Computed values

At the PET-OMat-S (machine-learned potential) level, hexagonal RbCuSe (P63/mmc) shows an elastic stiffness coefficient c44 of 13.38 GPa, a Poisson's ratio from the Hill-averaged bulk and shear moduli of 0.256, an aggregate compressional wave velocity V_P of 3.547 km/s, a polycrystalline shear wave velocity of 2.032 km/s and a Debye temperature from elastic wave velocities of 225.0 K.

At the SevenNet-0 (machine-learned potential) level, tetragonal Ti2ZnGa (P4/mmm) shows an elastic stiffness coefficient c44 of 53.99 GPa, a Poisson's ratio from the Hill-averaged bulk and shear moduli of 0.380, an aggregate compressional wave velocity V_P of 5.247 km/s, a polycrystalline shear wave velocity of 2.307 km/s and a Debye temperature from elastic wave velocities of 311.3 K.

According to PET-OMat-S (machine-learned potential), tetragonal HfTiMnRu (P4mm) has an elastic stiffness coefficient c44 of 54.80 GPa, a Poisson's ratio from the Hill-averaged bulk and shear moduli of 0.318, an aggregate compressional wave velocity V_P of 5.125 km/s, a polycrystalline shear wave velocity of 2.648 km/s and a Debye temperature from elastic wave velocities of 356.5 K.

At the PET-OMAD-S (machine-learned potential) level, tetragonal InP (P42/mnm) shows an elastic stiffness coefficient c44 of 22.49 GPa, a Poisson's ratio from the Hill-averaged bulk and shear moduli of 0.342, a calculated Vickers hardness (empirical relation) of 3.168 GPa, an aggregate compressional wave velocity V_P of 4.404 km/s, a polycrystalline shear wave velocity of 2.156 km/s and a Debye temperature from elastic wave velocities of 240.9 K. Experimentally, InP (F-43m) has a Poisson's ratio of 0.36, a Knoop hardness of 5.4 GPa, a longitudinal speed of sound of 5.16 km/s and a Debye temperature of 422 K (300 K, calorimetric). Experimentally, InP (zincblende, F-43m) has a transverse speed of sound of 3.1 km/s (300 K).

At the PET-OMAD-S (machine-learned potential) level, rhombohedral MgCdSeTe (R3m) shows an elastic stiffness coefficient c44 of 10.74 GPa, a Poisson's ratio from the Hill-averaged bulk and shear moduli of 0.363, an aggregate compressional wave velocity V_P of 3.495 km/s, a polycrystalline shear wave velocity of 1.622 km/s and a Debye temperature from elastic wave velocities of 174.5 K.

At the PET-OMat-S (machine-learned potential) level, trigonal Ca2ScS3 (P-3m1) shows an elastic stiffness coefficient c44 of 56.88 GPa, a Poisson's ratio from the Hill-averaged bulk and shear moduli of 0.225, an aggregate compressional wave velocity V_P of 6.728 km/s, a polycrystalline shear wave velocity of 4.008 km/s and a Debye temperature from elastic wave velocities of 478.1 K.

According to SevenNet-l3i5 (machine-learned potential), tetragonal Ag2ZnPbTe4 (I-4) has an elastic stiffness coefficient c44 of 10.79 GPa, a Poisson's ratio from the Hill-averaged bulk and shear moduli of 0.377, an aggregate compressional wave velocity V_P of 2.638 km/s, a polycrystalline shear wave velocity of 1.172 km/s and a Debye temperature from elastic wave velocities of 121.2 K.

At the PET-OMat-S (machine-learned potential) level, rhombohedral Sr3Bi2 (R-3) shows an elastic stiffness coefficient c44 of 15.15 GPa, a Poisson's ratio from the Hill-averaged bulk and shear moduli of 0.248, an aggregate compressional wave velocity V_P of 2.867 km/s, a polycrystalline shear wave velocity of 1.659 km/s and a Debye temperature from elastic wave velocities of 158.8 K.

At the SevenNet-l3i5 (machine-learned potential) level, tetragonal ZrWCoSi2 (I-4m2) shows an elastic stiffness coefficient c44 of 55.18 GPa, a Poisson's ratio from the Hill-averaged bulk and shear moduli of 0.430, an aggregate compressional wave velocity V_P of 5.098 km/s, a polycrystalline shear wave velocity of 1.786 km/s and a Debye temperature from elastic wave velocities of 242.5 K.

According to PET-OMat-S (machine-learned potential), trigonal B2Al4AsSb5 (P3m1) has an elastic stiffness coefficient c44 of 30.38 GPa, a Poisson's ratio from the Hill-averaged bulk and shear moduli of 0.263, a calculated Vickers hardness (empirical relation) of 5.024 GPa, an aggregate compressional wave velocity V_P of 4.809 km/s, a polycrystalline shear wave velocity of 2.726 km/s and a Debye temperature from elastic wave velocities of 308.1 K.

At the MACE-MPA-0 (machine-learned potential) level, Ba2Sr2As2O (I4/mmm) shows an elastic stiffness coefficient c44 of 21.81 GPa, a Poisson's ratio from the Hill-averaged bulk and shear moduli of 0.227, an aggregate compressional wave velocity V_P of 3.956 km/s, a polycrystalline shear wave velocity of 2.352 km/s and a Debye temperature from elastic wave velocities of 248.7 K.

According to MACE-MPA-0 (machine-learned potential), tetragonal LaTiPt2Al (I-4m2) has an elastic stiffness coefficient c44 of 26.47 GPa, a Poisson's ratio from the Hill-averaged bulk and shear moduli of 0.394, an aggregate compressional wave velocity V_P of 3.773 km/s, a polycrystalline shear wave velocity of 1.576 km/s and a Debye temperature from elastic wave velocities of 194.7 K.

According to GFN1-xTB (tight binding), tetragonal Be4CdTe5 (I-4m2) has an elastic stiffness coefficient c44 of 45.11 GPa, a Poisson's ratio from the Hill-averaged bulk and shear moduli of 0.272, an aggregate compressional wave velocity V_P of 4.849 km/s, a polycrystalline shear wave velocity of 2.716 km/s and a Debye temperature from elastic wave velocities of 313.5 K.

At the AM05 level, cubic BeZnB (F-43m) shows an elastic stiffness coefficient c44 of 95.77 GPa, a Drude ħω_p (rms average over x, y and z) of 8.554 eV, an orientation-averaged ρλ product of 6.954 10⁻¹⁶ Ω m², a Poisson's ratio from the Hill-averaged bulk and shear moduli of 0.232, an aggregate compressional wave velocity V_P of 7.487 km/s and a polycrystalline shear wave velocity of 4.425 km/s.

According to N12, cubic MgTiIrIn (F-43m) has an elastic stiffness coefficient c44 of 85.55 GPa and a Poisson's ratio from the Hill-averaged bulk and shear moduli of 0.343.

At the MACE-MPA-0 (machine-learned potential) level, tetragonal PbGe7 (P-4m2) shows an elastic stiffness coefficient c44 of 31.90 GPa, a Poisson's ratio from the Hill-averaged bulk and shear moduli of 0.296, an aggregate compressional wave velocity V_P of 4.012 km/s, a polycrystalline shear wave velocity of 2.158 km/s and a Debye temperature from elastic wave velocities of 244.1 K.